| formula | space group | method | remark | result | experimental value |
|---|---|---|---|---|---|
| orthorhombic Ag2S | Cmcm | PBE0 | - | calculated smallest direct gap 2.505 eV | Ag2S (P21/c): band gap = 1.0 eV (300 K) |
| tetragonal GaGeSbTe4 | I-4m2 | MACE-MPA-0 (machine-learned potential) | - | energy of formation -0.08 eV per atom | - |
| orthorhombic Cu4In3Sn | Pmm2 | MACE-MPA-0 (machine-learned potential) | - | volume 18.3 Å³ per atom | - |
| monoclinic AlZrTaC3 | C2/m | DFT (LDA) | doubtful: it includes the strain energy of another functional's geometry | energy of formation -0.33 eV per atom | - |